DFT results

When ZrSi7 (space group No. 225) (on the lattice of ZrAl7) is calculated with HSEsol (remark: doubtful), the near-Fermi-level density of states (DOS, window half-width ≈ 0.2 eV) is 0.397 states/eV per atom.

We ran revTPSS on YAg4In (space group No. 216) (remark: doubtful: the average over energy may be far from the value at the Fermi level itself, and can even change the other way) and found that its near-Fermi-level density of states (DOS, window half-width ≈ 0.2 eV) is 0.149 states/eV per atom.